{"formula": "tetragonal indium tin selenide In2SnSe(110)", "sg": "I-42d", "xc": "r2SCAN+rVV10", "ionization potential [eV]": 4.74}
{"formula": "rhombohedral V6Fe7 intermetallic", "sg": "R-3m", "case": "(01-15) slab", "xc": "r2SCAN", "workfunction [eV]": 4.15}
{"formula": "ZnIn2SnO6", "sg": "Ibca", "xc": "HSE06", "ΔH_f [eV/atom]": -1.60}
{"formula": "cubic SrMg intermetallic", "sg": "Pm-3m", "xc": "r2SCAN+rVV10", "crystal density [g/cm³]": 2.54, "decomposition energy ΔE_d (compound minus competing phases) [meV atom⁻¹]": 34, "atomisation energy per atom [eV/atom]": 1.93, "DOS at the Fermi level [per eV per atom]": 0.88}
{"formula": "rhombohedral scandium nitride Sc8N5", "sg": "R-3m", "xc": "r2SCAN+rVV10", "ΔH_f [eV/atom]": -1.72}
{"formula": "monoclinic gallium aluminum nitride Ga3AlN4", "sg": "Pm", "xc": "fully quasi-harmonic phonons in HSE06 (with r2SCAN's k-mesh correction)", "directionally averaged coefficient of linear thermal expansion at 300 K from HSE06 within the full quasiharmonic approximation [×10⁻⁶ K⁻¹]": 3.5}
{"formula": "orthorhombic Y2Co2Al intermetallic", "sg": "Immm", "xc": "vdW-DF-cx", "total magnetic moment per atom [μB/atom]": 0.00}
{"formula": "rhombohedral Na2Au3Zn intermetallic", "sg": "R-3m", "xc": "r2SCAN+rVV10", "crystal density [g/cm³]": 10.29, "decomposition energy ΔE_d (compound minus competing phases) [meV atom⁻¹]": -38, "atomisation energy per atom [eV/atom]": 2.91, "DOS at the Fermi level [per eV per atom]": 0.24}